| Crystal | Symmetry | Case | Method | Remark | Result |
|---|---|---|---|---|---|
| α-quartz SiO2 | P3221 | Ga on Si's site next to S on O's site, charge 0, spin 1/2, about C1 symmetry, nucleus: O with 2 Si at 1.62 Å, 3.35 Å from the atom with the most spin | HSE06 | - | ¹⁷O HFC principal value A$_{ii}$ (lowest in magnitude) -3.34 MHz; ¹⁷O A-tensor eigenvalue of intermediate magnitude -3.37 MHz; principal component of A(¹⁷O) with the largest absolute value -7.87 MHz; core spin-polarisation contribution to A$_{iso}$(¹⁷O) 0.97 MHz |
| pristine monoclinic HfO$_{2}$(001) | - | surface Hf atom (bonded to 4 O, and to 2 O of the adsorbate; 0.8 Å below the adsorbate-free surface's top heavy atom) beside intact adsorbed CoCp(CO)2, areal coverage of 0.95 per square nanometer | r2SCAN+rVV10 | the surface is metastable, as it has a lower form; a bond of the surface opens | distance from Hf to its nearest bonded O neighbour 1.92 Å; longest Hf–O bond length 2.33 Å; shortest surface–adsorbate Hf–O distance 2.06 Å; max. Hf-O bond length (substrate-adsorbate) 2.23 Å |